Simulation summary

We ran optB88-vdW//rev-vdW-DF2 on the elementary step CH2CHCH2* → CH2CHCH* + H* on CoSi(100) (Co/Si termination, Si precoverage 13.7 nm⁻²) (slab cell with a surface area of 1.17 nm²) (remark: the same calculation in rev-vdW-DF2 missed its lab check on clean surfaces' barriers; the surface itself rearranges; the layer rearranges into a higher form than its reference, and a lower one may exist) and found that its energy of the transition state less that on the clean surface, both relative to the gas is 0.58 eV.
We ran LDA + Landauer transport on the Mo_Ni substitutional defect at the (101) twin boundary of MnP-type NiSi (areal solute density 1.98 atoms/nm²) (remark: the same calculation in r2SCAN missed its lab check on pure metals' clean boundaries; a lower structure may exist; the solute changed the boundary's structure; what a magnetic solute adds depends strongly on the functional; the functionals differ on the solute's moment; may not be converged; its magnetic state is unsure) and found that its specific resistance of one spin channel alone (spin up) is 4.16 fΩ m² and its specific resistance of one spin channel alone (spin down) is 4.16 fΩ m².
When the reaction Y-O-H* + InMe3 → Y-O-InMe2* + CH4 (next cycle's ligand exchange; following O-H* + YCp3 → O-Y(C5H5)2* + CpH and then O-Y(C5H5)2* + H2O → O-Y(C5H5)(OH)* + CpH and then O-Y(C5H5)(OH)* + H2O → O-Y(OH)2* + CpH; the grafted Y is bonded to three O and one OH of the surface) on α-cristobalite SiO2(101) with 4.9 single silanols per nm² (1.63 nm² cell) is calculated with r2SCAN+rVV10 (remark: a surface group had already gained or lost an atom, unlike in the equation; the reference surface relaxed to a lower form; the starting fragment isn't quite the equation's), the H-C distance at the transition state (a bond that the reaction forms) is 1.42 Å, the In-O distance at the transition state (a bond that the reaction forms) is 2.22 Å, the O-H distance at the transition state (a bond that the reaction breaks) is 1.23 Å, the In-C distance at the transition state (a bond that the reaction breaks) is 2.47 Å and the lower bound on the transition state's imaginary frequency is 1310 cm-1.
When O on P's site next to a vacancy of Ga in zinc-blende GaP in F-43m (charge -1, spin 1/2, about C1 symmetry, nucleus: Ga with 4 P at 2.36 to 2.41 Å, 5.58 Å from the atom with the most spin) is calculated with PBEsol on HSE06 geometries (remark: the isotropic part lacks core polarization), the isotropic ⁶⁹Ga hyperfine coupling a is 44.0 MHz and the axial ⁶⁹Ga hyperfine coupling b (A∥ = a + 2b) is 7.97 MHz.
We ran PBEsol on HSE06 geometries on an Au substitutional on Ti (Au_Ti) in tetragonal O3SrTi (charge 0, spin 1/2, about C1 symmetry, nucleus: O with 1 Ti at 1.97 Å, 1 Au at 1.99 Å and 3 Sr at 2.59 to 2.91 Å, 1.99 Å from the atom with the most spin) (remark: this charge is never the stable one; some of the distortion may be the host's own) and found that its isotropic ¹⁷O hyperfine coupling a is -12.0 MHz, its axial ¹⁷O hyperfine coupling b (A∥ = a + 2b) is -4.01 MHz, its quadrupole coupling eQVzz/h of ¹⁷O is -7.82 MHz and its net spin on the atom (in its Voronoi cell) is 0.023 electrons.
When the aqueous cleavage of the Si-O bond of SiF3-OH by H3PO4 (3 further explicit waters, etchant at 1 mol/L, associative path) is calculated with r2SCAN-D4/SMD//B3LYP-D4 (remark: this method missed its lab check; no saddle was found, so a constrained structure stands in for it), the Gibbs energy of the third transition state relative to the separated reactants (Si-O breaks, 25 °C) is 35.6 kJ/mol.
When the Zr–O complex (Zr_Hf–O_i) in ferroelectric orthorhombic HfO2 (charge -1, spin 1/2, about C1 symmetry, nucleus: Hf with 7 O at 2.05 to 2.22 Å, 2.07 Å from the atom with the most spin) is calculated with PBEsol on HSE06 geometries (remark: this charge is never the stable one; the electron may be partly the host's own; the isotropic part lacks core polarization), the isotropic ¹⁷⁷Hf hyperfine coupling a is -8.01 MHz and the axial ¹⁷⁷Hf hyperfine coupling b (A∥ = a + 2b) is -0.34 MHz.
We ran HSE06 on the C–C complex (C_O–C_O) in α-Al2O3 in R-3c (charge 0, spin 1, about C1 symmetry, nucleus: O with 4 Al at 1.83 to 2.06 Å, 3.48 Å from the atom with the most spin) and found that its isotropic ¹⁷O hyperfine coupling a is -9.19 MHz, its axial ¹⁷O hyperfine coupling b (A∥ = a + 2b) is -1.86 MHz, its quadrupole coupling eQVzz/h of ¹⁷O is 2.02 MHz, its field-gradient asymmetry η is 0.75, its net spin on the atom (in its Voronoi cell) is 0.024 electrons and its net s spin on the atom (in its PAW sphere) is 0.002 electrons.
When a free-standing (100) slab, 0.73 nm thick, of AlPt in P213 (6-atomic-layer slab, both sides Al/Pt-terminated and cleaved 0.92 Å above the next Al/Pt plane, top side covered by an ordered O overlayer (4.2 atoms nm⁻²), at 300 K, current parallel to the more conductive in-plane <100> axis) is calculated with RPBE on rescaled r2SCAN geometries (remark: not checked against measurements), the ballistic conductance per width is 3.25 G₀/nm, the ballistic conductance per cross-sectional area is 0.339 ×10¹⁵ S/m², the ratio to the bulk's ballistic conductance per area is 1.46, the ratio to the bulk's conductivity (at the same constant relaxation time) is 0.978 and the ratio to the clean film's ballistic conductance (along the same crystal direction) is 0.708.
We ran r2SCAN with half a core hole on an O atom (neighbours Ga at 1.83 Å (which has 5 O), Zn at 1.84 Å (4 O), Zn at 1.97 Å (4 O)) in amorphous Ga-Zn oxide (Ga:Zn = 2:1) (defect-free, quenched sample 8, rearranged to a lower form, 1 eV broadening, energy scale calibrated to ZnO's measured peak) (remark: not checked against measurements; a learned potential made the glass) and found that its peak cross-section of the O K-edge absorption (1st of 2 peaks) is 1.10 Mb and its peak cross-section of the O K-edge absorption (2nd of 2 peaks) is 0.60 Mb.
We ran optB86b-vdW on the bilayer of one GaSe-type AlTe layer on one polar α-In2Se3-type In2S3 layer (1×1 on 1×1 cells, the polar layer strained to fit, as the polar layer's dipole switches from away from GaSe-type AlTe to toward it) (remark: not checked against measurements; rough, as the gap is nearly or fully closed; sensitive to the choice of valence shells) and found that its change in energy is 3.02 meV/Å².
We ran transition-state theory on r2SCAN+rVV10 on one N2 molecule in La2Si2O7 in the amorphous state (remark: not checked against measurements; a learned potential made the glass; uncertain by an order of magnitude or more; a real film may be far more permeable; in some cells a lower path may be missing, or what the saddle joins is unconfirmed, or the top is approximate, as no saddle converged, or the barrier is only a lower bound for its path, or one of the path's saddles is unconfirmed, so the barrier may be too low) and found that its log10 of the permeability in mol/(m s Pa) (dilute gas, 25 °C, median over 5 cells) is -56.2, its log10 of the permeability in mol/(m s Pa) (dilute gas, 200 °C, median over 5 cells) is -41.2, its log10 of the permeability in mol/(m s Pa) (dilute gas, 400 °C, median over 5 cells) is -33.6 and its log10 of the permeability in mol/(m s Pa) (dilute gas, 900 °C, median over 5 cells) is -25.7.
We ran rev-vdW-DF2 on Sc(acac)3 adsorbed on Al/Sc-terminated Al3Sc(111) precovered with 4.9 CH3 per nm² (2.03 nm² cell, acac: acetylacetonate) and found that its net Bader charge on the adsorbate is -3.07 e, its work function change on adsorption is -0.60 eV and its highest harmonic wavenumber of the adsorbate is 3112 cm-1.
We ran r2SCAN ΔSCF on the vacancy–H complex (V_O–H_i) in hafnon (HfO4Si) (charge -3, atom: Si with 1 H at 1.75 Å, 3 O at 1.76 to 1.79 Å and 1 Hf at 2.52 Å, 1.2 Å from the defect) (remark: such values missed their lab check; the frozen core may make Si's shifts 10 to 20% too large) and found that its core-level Si 2p binding-energy shift (relative to the perfect crystal) is -3.23 eV, its initial-state part of the Si 2p shift (relative to the perfect crystal) is -2.33 eV and its final-state (screening) part of the Si 2p shift (relative to the perfect crystal) is -0.90 eV.
When a surface Zn atom (bonded to 2 F and 2 O, and to Cl of the adsorbate; 1.2 Å below the adsorbate-free surface's top heavy atom) beside reacted AlCl3 (split into AlCl2 (on F and O) and Cl (on Zn)) on fluorinated ZnO(10-10) surface of wurtzite, 11.9 F per nm² (0.75 nm⁻² coverage) is calculated with r2SCAN ΔSCF on r2SCAN+rVV10 geometries (remark: its lab check passed, but had no case like this; the surface is metastable, as it has a lower form; other products may be lower), the core-level Zn 2p3/2 binding-energy shift (relative to the substrate's own line) is 0.47 eV, the initial-state part of the Zn 2p3/2 shift (relative to the substrate's own line) is -0.07 eV and the final-state (screening) part of the Zn 2p3/2 shift (relative to the substrate's own line) is 0.54 eV.
We ran r2SCAN+rVV10 on a neutral Sb atom on N's site in GaN(000-1) surface with hydrogen adatoms (H on 3 of every 4 surface atoms, 1.05 nm² slab cell) (remark: includes a rearrangement of the surface) and found that its Bader charge of the Sb atom (in the top atomic layer (a covered site)) is -0.13 e, its Bader charge of the Sb atom (in the top atomic layer (a threefold site)) is -0.60 e, its Bader charge of the Sb atom (in the third atomic layer) is -0.75 e and its Bader charge of the Sb atom (in the fifth atomic layer) is -0.70 e.
When a C atom (in CH2O; bonded to 2 H and O, and to Co of the surface) of the adsorbed product of the step OMe* → H2C=O* + H* (earlier: OMe is adsorbed alone) on bare Co(0001) (coverage 1.19 per nm²) is calculated with RPBE ΔSCF on r2SCAN+rVV10 geometries (remark: the product may have lower forms), the core-level C 1s binding energy (from the Fermi level, calibrated to one measured line) is 284.59 eV.
We ran HSE06 on r2SCAN geometries on molybdenum interstitial in amorphous Ta3N5 (net charge 0, mean of per-cell minimum-energy sites) (remark: not checked against measurements; a learned potential made the glass; charge or spin leaves the guest in some cells) and found that its solution energy (against a free Mo atom) is -5.67 eV.
We ran r2SCAN+rVV10 on initially bare Ru(10-10), after adsorbing 13.1 Br per nm² (0.92 nm² cell) (remark: a rebuilt layer, which a real surface needn't reach; r2SCAN+rVV10's magnetism here may be an artefact) and found that its mean Bader charge (added Br bonded to 3 Ru) is -0.27 e and its mean Br-Ru bond length (added Br bonded to 3 Ru) is 2.559 Å.
When the P–P complex (P_N–P_N) in wurtzite GaN (charge +2, Cs symmetry, local vibrational mode: the 2nd highest of 4, in a phonon gap) is calculated with HSE06 at r2SCAN's lattice (remark: its lab check passed, but had no case like this), the harmonic wavenumber is 448 cm-1.
When gaseous SbCl2(OiPr) (name: dichloro(isopropoxo)antimony) is calculated with binary-encounter-Bethe (BEB) theory on Hartree-Fock orbitals with an ωB97M-V threshold (remark: not checked against measurements), the total electron-impact ionization cross section at 12 eV is 0.322 Å², the total electron-impact ionization cross section at 15 eV is 2.04 Å², the total electron-impact ionization cross section at 20 eV is 6.41 Å², the total electron-impact ionization cross section at 30 eV is 12.7 Å², the total electron-impact ionization cross section at 50 eV is 17.9 Å² and the total electron-impact ionization cross section at 70 eV is 19.0 Å².
When Ge migration by the interstitial mechanism in wurtzite BeO in P63mc (path: the lowest for long-range travel within one plane, charge 0) is calculated with GGA-PBEsol (remark: a rival form or path lies close; not checked against measurements), the lowest principal value of the saddle's elastic dipole less the ground state's orientation average (positive if it expands the crystal) is -10.1 eV, the middle principal value of the saddle's elastic dipole less the ground state's orientation average (positive if it expands the crystal) is 10.3 eV and the highest principal value of the saddle's elastic dipole less the ground state's orientation average (positive if it expands the crystal) is 14.0 eV.
When the TiCl4 + SiCl3 → TiCl3 + SiCl4 reaction with all species adsorbed on Si/Ti-terminated Ti5Si3(0001) is calculated with optB88-vdW//rev-vdW-DF2 (remark: the same calculation in rev-vdW-DF2 missed its lab check; the program warned about an electronic state; a much lower path may exist; only an estimate, as no saddle converged; further bonds break past the saddle), the activation barrier from the separately adsorbed reactants is 1.75 eV.
When the 102 O atoms in amorphous In-Ga-Zn-O (In:Ga:Zn = 3:2:1) (quenched, defect-free, sample ID 5) is calculated with r2SCAN with semicore states (remark: such values missed their lab check; a learned potential made the glass), the mean size of the quadrupole coupling C_Q of ¹⁷O (over all) is 3.62 MHz, the mean size of the quadrupole coupling C_Q of ¹⁷O (over the 48 bonded to 3 metals) is 4.79 MHz, the mean size of the quadrupole coupling C_Q of ¹⁷O (over the 51 bonded to 4 metals) is 2.58 MHz and the mean size of the quadrupole coupling C_Q of ¹⁷O (over the 3 bonded to 5 metals) is 2.46 MHz.